Simulation summary

At the transition-state theory on optB88-vdW//r2SCAN+rVV10 level, the reaction N-H* + HfCl4 → N-HfCl3* + HCl at a full inhibitor layer of acetic acid (bound by AcOH + NH2* → C2H3O2* + NH3; 4.3 per nm²), less one molecule per cell, on amorphous Si3N4 with 4.3 NH2 and 4.3 NH per nm² (1.16 nm² cell, gas at 10 Pa) (remark: not checked against measurements; its edge-sharing tetrahedra may be unusually reactive; one patch of a glass that a learned potential made; the slab has a lower form; with estimated vibrations) shows a log10 of the net rate per site in s⁻¹ at 150 °C, ignoring competing reactions of -5.0, a log10 of the net rate per site in s⁻¹ at 250 °C, ignoring competing reactions of -1.6 and a log10 of the net rate per site in s⁻¹ at 350 °C, ignoring competing reactions of 0.8.
According to transition-state theory on rev-vdW-DF2//r2SCAN+rVV10, the reaction [C4H9O3P]H* + MoF6 → [C4H9O3P]MoF5* + HF at a full inhibitor layer of butylphosphonic acid (bound by BuPO3H2 + OH* → PC4H10O3* + H2O; 3.4 per nm²) on amorphous SiO2 with 4.1 OH/nm² (1.45 nm² supercell, gas pressure 10 Pa) (remark: not checked against measurements; from a constrained structure, not a true saddle; one patch of a glass that a learned potential made; the products lie above the transition state; the slab has a lower form; the top may be a constrained point on the way into the layer; with estimated vibrations) has a log10 of the net rate per site in s⁻¹ at 250 °C, ignoring competing reactions of -3.3, a log10 of the net rate per site in s⁻¹ at 400 °C, ignoring competing reactions of -2.4 and a log10 of the net rate per site in s⁻¹ at 550 °C, ignoring competing reactions of -1.7.
At the transition-state theory on r2SCAN+rVV10 level, the reaction O-H* + HfCpCl3 → O-Hf(C5H5)Cl2* + HCl (HfCpCl3 = trichloro(cyclopentadienyl)hafnium) at a full inhibitor layer of (dimethylamino)trimethylsilane (bound by SiMe3(NMe2) + H* → SiC3H9* + C2H7N; 2.5 per nm²) on amorphous HfO2 with 6.7 OH per nm² (1.19 nm² cell, gas at 10 Pa) (remark: not checked against measurements; from a constrained structure, not a true saddle; one patch of a glass that a learned potential made; with estimated vibrations) shows a log10 of the net rate per site in s⁻¹ at 150 °C, ignoring competing reactions of -11.9, a log10 of the net rate per site in s⁻¹ at 250 °C, ignoring competing reactions of -10.2 and a log10 of the net rate per site in s⁻¹ at 350 °C, ignoring competing reactions of -9.0.
At the transition-state theory on r2SCAN+rVV10 level, the reaction Hf(NMe2)4 → C8H23HfN4* + H* (by C-H scission; Hf(NMe2)4 = tetrakis(dimethylamido)hafnium) at a full inhibitor layer of CF3COOH (bound by CF3COOH → C2O2F3* + ½ H2; 6.1 per nm²), less one molecule per cell, on bare Cu(111) slab (1.48 nm² supercell, gas pressure 10 Pa) (remark: not checked against measurements; assumes that the H is carried off; with estimated vibrations) shows a log10 of the net rate per site in s⁻¹ at 150 °C, ignoring competing reactions of 1.4, a log10 of the net rate per site in s⁻¹ at 250 °C, ignoring competing reactions of 0.1 and a log10 of the net rate per site in s⁻¹ at 350 °C, ignoring competing reactions of -0.7.
According to transition-state theory on rev-vdW-DF2//r2SCAN+rVV10, the reaction [C5H14NSi]* + SiH(NMe2)3 → NMe2* + [C5H14NSi]SiH(NMe2)2* (SiH(NMe2)3 = tris(dimethylamino)silane) at a full inhibitor layer of (dimethylamino)trimethylsilane (bound by SiMe3(NMe2) → SiC5H14N* + ½ H2; 2.0 per nm²) on bare W(110) slab (1.48 nm² supercell, gas pressure 10 Pa) (remark: not checked against measurements; from a constrained structure, not a true saddle; the final products' energy is unknown; with estimated vibrations) has a log10 of the net rate per site in s⁻¹ at 150 °C, ignoring competing reactions of -46.7, a log10 of the net rate per site in s⁻¹ at 250 °C, ignoring competing reactions of -38.6 and a log10 of the net rate per site in s⁻¹ at 350 °C, ignoring competing reactions of -33.0.
According to transition-state theory on rev-vdW-DF2//r2SCAN+rVV10, the reaction O-[C6H11]* + Hf(NMe2)4 → O-Hf(NMe2)3* + [C6H11]NMe2 (Hf(NMe2)4 = tetrakis(dimethylamido)hafnium) at a full inhibitor layer of 3-hexyne (bound by hexyne + H* → C6H11*; 2.7 per nm²) on amorphous TiO2 with 4.1 OH/nm² (1.46 nm² supercell, gas pressure 10 Pa) (remark: not checked against measurements; one patch of a glass that a learned potential made; with estimated vibrations) has a log10 of the net rate per site in s⁻¹ at 150 °C, ignoring competing reactions of -12.8, a log10 of the net rate per site in s⁻¹ at 250 °C, ignoring competing reactions of -11.6 and a log10 of the net rate per site in s⁻¹ at 350 °C, ignoring competing reactions of -10.8.
According to transition-state theory on rev-vdW-DF2//r2SCAN+rVV10, the reaction C2H5O* → C2H4O + H* at a full inhibitor layer of ethanol (bound by EtOH → C2H5O* + ½ H2; 5.7 per nm²) on bare Ru(0001) slab (cell footprint 1.57 nm²) (remark: r2SCAN+rVV10 missed its lab check on layers' densities and losses; the loss may only thin the layer) has a log10 of the net rate per site in s⁻¹ at 150 °C, ignoring competing reactions of 5.7, a log10 of the net rate per site in s⁻¹ at 250 °C, ignoring competing reactions of 8.0, a log10 of the net rate per site in s⁻¹ at 350 °C, ignoring competing reactions of 9.2 and a log10 of the net rate per site in s⁻¹ at 450 °C, ignoring competing reactions of 9.9.
At the transition-state theory on rev-vdW-DF2//r2SCAN+rVV10 level, the reaction Ru(EtCp)* + H2 → RuH(EtCp)* + H* (with that H on an atom that held the fragment) on amorphous Al2O3 with 7.2 OH per nm², carrying the product of O-H* + Ru(EtCp)2 → O-Ru(EtCp)* + EtCpH (1.11 nm² cell, gas at 10 Pa) (remark: not checked against measurements; one patch of a glass that a learned potential made; the adsorbed molecule has a nearly broken bond; the product can fall back, so it assumes a further step that takes 1 s; the slab has a lower form) shows a log10 of the net rate per site in s⁻¹ at 150 °C, ignoring competing reactions of -14.8, a log10 of the net rate per site in s⁻¹ at 250 °C, ignoring competing reactions of -14.0, a log10 of the net rate per site in s⁻¹ at 350 °C, ignoring competing reactions of -13.5 and a log10 of the net rate per site in s⁻¹ at 450 °C, ignoring competing reactions of -13.1.
At the transition-state theory on rev-vdW-DF2//r2SCAN+rVV10 level, the reaction MoO2(acac)2 → C10H13MoO6* + H* (by C-H scission; MoO2(acac)2 = bis(acetylacetonato)dioxomolybdenum) at a full inhibitor layer of butanethiol (bound by BuSH → C4H9S* + ½ H2; 5.9 per nm²), less one molecule per cell, on bare Mo(110) (1.54 nm² cell, gas at 10 Pa) (remark: not checked against measurements; a product has no bond to the surface, and might desorb; an unconfirmed saddle; assumes that the H is carried off; with estimated vibrations) shows a log10 of the net rate per site in s⁻¹ at 150 °C, ignoring competing reactions of -15.4, a log10 of the net rate per site in s⁻¹ at 250 °C, ignoring competing reactions of -13.5 and a log10 of the net rate per site in s⁻¹ at 350 °C, ignoring competing reactions of -12.1.
According to transition-state theory on optB88-vdW//r2SCAN+rVV10, the reaction Ru(tmm)(CO)3 → Ru(tmm)(CO)2* + CO* (Ru(tmm)(CO)3 = tricarbonyl(trimethylenemethane)ruthenium) at a full inhibitor layer of butanethiol (bound by BuSH → C4H9S* + H*; 5.1 per nm²), less one molecule per cell, on bare C54-phase TiSi2(001) (1.57 nm² supercell, gas pressure 10 Pa) (remark: not checked against measurements; from a constrained structure, not a true saddle; the product can fall back, so it assumes a further step that takes 1 s; the slab has a lower form; with estimated vibrations) has a log10 of the net rate per site in s⁻¹ at 150 °C, ignoring competing reactions of -18.0, a log10 of the net rate per site in s⁻¹ at 250 °C, ignoring competing reactions of -17.5 and a log10 of the net rate per site in s⁻¹ at 350 °C, ignoring competing reactions of -17.1.
According to transition-state theory on rev-vdW-DF2//r2SCAN+rVV10, the reaction MoCl5 → MoCl4* + Cl* at a full inhibitor layer of butanal (bound by butanal → C4H7O* + ½ H2; 5.6 per nm²) on bare TiN(100) surface (1.78 nm² supercell, gas pressure 10 Pa) (remark: not checked against measurements; each molecule is taken to wait as the bound ion; from a constrained structure, not a true saddle; other bonds change too; the adsorbed precursor is ionized, so this holds only at about one per cell; the inhibitors move aside, over an unknown barrier; the product can fall back, so it assumes a further step that takes 1 s; the top may be a constrained point on the way into the layer; with estimated vibrations) has a log10 of the net rate per site in s⁻¹ at 250 °C, ignoring competing reactions of -11.0, a log10 of the net rate per site in s⁻¹ at 400 °C, ignoring competing reactions of -11.9 and a log10 of the net rate per site in s⁻¹ at 550 °C, ignoring competing reactions of -12.4.
At the transition-state theory on optB88-vdW//r2SCAN+rVV10 level, the reaction C4H9S* → C4H8 + S* + H* at a full inhibitor layer of butanethiol (bound by BuSH + OH* → C4H9S* + H2O; 3.0 per nm²) on hydroxylated monoclinic ZrO2 (-111) surface with a bridging OH density of 4.5 nm⁻² (cell footprint 1.33 nm²) (remark: r2SCAN+rVV10 missed its lab check on layers' densities and losses; the loss may only thin the layer; with estimated vibrations) shows a log10 of the net rate per site in s⁻¹ at 150 °C, ignoring competing reactions of -12.9, a log10 of the net rate per site in s⁻¹ at 250 °C, ignoring competing reactions of -7.9, a log10 of the net rate per site in s⁻¹ at 350 °C, ignoring competing reactions of -4.5 and a log10 of the net rate per site in s⁻¹ at 450 °C, ignoring competing reactions of -2.1.